Simulation summary

When half-Heusler FeTaSb is calculated with PBE+U, the K_0 is 177 GPa.
We ran PET-OMat-S (machine-learned potential) on Al8C3Sn3 (space group C2/m) and found that its K_0 is 70 GPa.
We ran PET-OMat-S (machine-learned potential) on ordered PdGe0.5Si0.5 (space group P21) and found that its K_0 is 111 GPa.
When In2Cd3Pt3 (space group Pmm2) is calculated with PET-OMAD-S (machine-learned potential), the K_0 is 120 GPa.